Compound, Symmetry, Theory, Result
CoNbRu, "P6₃/mmc, #194", LDA, DOS near EF (about ±0.2 eV) 0.748 states/eV per atom
As₂La₂MnS₂Zn, "P-4m2, #115", PBEsol+DMFT, maximum dynamically screened moment of a d shell in the paramagnetic state 4.609 μ_B; max. d-shell μ_inst 4.655 μ_B